According to r²SCAN, an O atom (of a hydroxyl; neighbours In at 2.06 Å (which has 4 O), In at 2.30 Å (5 O); H at 0.968 Å; 0.97 Å from the defect) at interstitial H (charge +1; as a hydroxyl; nearest metals In at 2.6 Å, In at 2.6 Å, Zn at 3.7 Å, Zn at 3.7 Å and Zn at 3.8 Å) in amorphous InGaZnO4 of low density (4.75 g/cm³) (remark: such values missed their lab check; a learned potential made the glass) has a nuclear quadrupole coupling constant C_Q of ¹⁷O of 7.84 MHz and an electric field gradient asymmetry parameter of 0.67.